Computed values

| Crystal | Symmetry | System | Method | Result |
|---|---|---|---|---|
| (11$\bar{2}$0)-oriented La$_2$Ni$_2$GeSi surface | P$\bar{6}$m2 | t$_{film}$ = 8.1 Å | r²SCAN | work function 3.57 eV |
| W3MoSe6Te2 | Pmm2 | - | r2SCAN+D3(BJ) | calculated widest gap near the Fermi level 0.901 eV; calculated gap between filled and empty levels 0.901 eV |
| Zr$_3$Ge$_2$ | P4/mbm | - | optB88-vdW | formation energy -0.75 eV/atom |
| Tl2Pd3Se4 | Fmmm | In substituting for Tl, 1 in 8 | GGA-PBEsol | calculated gap between filled and empty levels 0.000 eV |